First-principles data

According to r²SCAN on HSE06 geometries, the S–F complex (S_Si–F_i) in silicon-I (charge 0, spin 1/2, about Cs symmetry, nucleus: Si with 4 Si at 2.36 to 2.37 Å, 5.88 Å from the atom with the most spin, mean of 3 alike) (remark: probably depends on the cell's size; sensitive to the k-mesh; the isotropic part lacks core polarization) has an isotropic ²⁹Si hyperfine coupling a of -18.8 MHz and an axial ²⁹Si hyperfine coupling b (A∥ = a + 2b) of -0.34 MHz.
At the PBEsol on HSE06 geometries level, the O–Ti complex (OC–TiSi) in 4H-silicon carbide (4H polytype, charge -1, spin 1/2, on the hexagonal site of C and the quasi-cubic site of Si, about Cs symmetry, nucleus: Si with 3 C at 1.88 to 1.93 Å and 1 Ti at 2.61 Å, 2.61 Å from the atom with the most spin) (remark: the isotropic part lacks core polarization) shows an isotropic ²⁹Si hyperfine coupling a of 46.5 MHz and an axial ²⁹Si hyperfine coupling b (A∥ = a + 2b) of 3.80 MHz.